Computed values

| crystal | space group | method | electron effective mass [electron masses] |
|---|---|---|---|
| C18H14F4N2O2 | P-1 | r2SCAN+rVV10 | 8.70 |
| InCrSnCl6 | P312 | r2SCAN+U+rVV10 | 3.60 |